Computed values

Ta5Nb3 (P4/mmm); DFT (PBEsol); average DOS within approximately ±0.2 eV of the Fermi level: 1.433 states/eV per atom
TiPd2 (I4/mmm), at 10 GPa; SCAN; average DOS within approximately ±0.2 eV of the Fermi level: 0.622 states/eV per atom; mean Fermi velocity ⟨vF⟩: 3.498 10⁵ m/s
Ba4Mg3Zn (P4/mmm); rMS-RPBEl; average DOS within approximately ±0.2 eV of the Fermi level: 0.845 states/eV per atom
Cr3B4 (Immm); DFT (r2SCAN); average DOS within approximately ±0.2 eV of the Fermi level: 0.595 states/eV per atom